Computed values

r²SCAN+rVV10//rev-vdW-DF2 predicts that the loss of one H atom from adsorbed CH2CHCHCH2 to the Rh(100) surface, leaving CH2CHCHCH* and H* (remark: not checked against measurements) has a reaction energy for separately adsorbed reactants and products of -0.07 eV.

RPBE//r²SCAN+rVV10 gives the reaction GeCl3* + H* → GeCl2* + HCl(g) (elimination from an adsorbed fragment; the group's Cl leaves with the other site's H) at the two atoms of one dimer (Si-GeCl3 and Si-H) on otherwise H-covered Si(001)-2×1 (2.36 nm² cell) (remark: not checked against measurements) an energy of reaction to the separated products at the best site found of 1.47 eV.

rev-vdW-DF2 gives the reaction AlH(N(CH3)2)* → Al(N(CH3)2)* + H* on Al-terminated D023-ZrAl3(110) (remark: this method puts whole depositions too far uphill) a reaction energy for separately adsorbed reactants and products of 0.32 eV.

rev-vdW-DF2 predicts that the reaction Al(CH3)(Cp)* → Al(Cp)* + CH3* on Al/Cu-terminated η2-CuAl(001) (axes b < c < a) (remark: this method puts whole depositions too far uphill) has a reaction energy for separately adsorbed reactants and products of 0.01 eV.

RPBE//rev-vdW-DF2 predicts that N2O* → N2* + O* on Mo(110) already carrying 1.8 × 10¹⁴ CH2CHCHCH2/cm² (1.12 nm² cell) (remark: not checked against measurements; the layer rearranges into a higher form than its reference, and a lower one may exist; an adsorbed state may be short-lived; it may split as it lands; the layer has a lower arrangement that the search missed) has a reaction energy for separately adsorbed reactants and products of -3.21 eV.

rev-vdW-DF2 gives the bimolecular surface reaction of Zn(C2H5)2 and WOCl4 adsorbates to Zn(C2H5)2Cl and WOCl3 adsorbates on the (110) face of tungsten (remark: this method puts whole depositions too far uphill; a bond is so stretched that an adsorbate may be little more than its pieces) a reaction energy for separately adsorbed reactants and products of 0.46 eV.

r²SCAN on r²SCAN+rVV10 geometries predicts that the reaction W-O + NH3 → W-NH2 + H-O of one molecule with one W-O bond in amorphous phase of WO3 (at one 1.94 Å bond picked for a low transition state, with the attacked W bonded to 5 O, and the leaving O to 2 W at an angle of 105° to the bond) (remark: the same calculation in r2SCAN+rVV10 missed its lab check on reaction energies; a learned potential made the glass; other bonds change too; its cells are open ones, with large voids; the search is unsure in glasses with a metal; counted from a lower form of the glass) has a product-state energy with the free molecule plus empty glass as the zero of energy (negative = more stable) of -0.54 eV.

optB88-vdW//rev-vdW-DF2 predicts that the reaction Ni(CH2CHCH2)2* → Ni(CH2CHCH2)* + CH2CHCH2* on Al-terminated Ni2Al3(10-11) (remark: this method puts whole depositions too far uphill) has a reaction energy for separately adsorbed reactants and products of -0.88 eV.

r²SCAN+rVV10//rev-vdW-DF2 predicts that the reaction IrO(Cp)* → IrO* + (Cp)* on Ir(100) (remark: this method puts whole depositions too far uphill; an adsorbate's ring lies on the surface, and has nearly left its metal) has a reaction energy for separately adsorbed reactants and products of -1.44 eV.

rev-vdW-DF2//r²SCAN+rVV10 predicts that the etch step (*Ge)(*GeH)2GeF + F2(g) → (*Ge)(*GeH)GeF2 + *GeHF (F2 breaking the Ge-Ge chain bond) on H-Ge(110) surface with each top Ge atom singly terminated (1.36 nm² cell) (remark: not checked against measurements; the molecule's second half may instead land elsewhere or escape) has an E(product) − E(separated reactants) of -5.38 eV.

rev-vdW-DF2 predicts that the dissociation of adsorbed SiCl3CH2CHCH2 into adsorbed SiCl2CH2CHCH2 and Cl on the Co/Si-terminated CoSi2(110) surface (remark: not checked against measurements) has a reaction energy for separately adsorbed reactants and products of -0.99 eV.

rev-vdW-DF2 gives C2(ads) → 2 C(ads) on NiAl(100) (Al termination) (remark: not checked against measurements) a reaction energy for separately adsorbed reactants and products of -1.08 eV.